Simulation summary

compound & symmetry & theory & magnetisation [T] & spin polarisation at Fermi level [%] \\
\hline
monoclinic AgO$_3$Se & P2$_1$/m & r2SCAN+rVV10 & 0.072 & -69 \\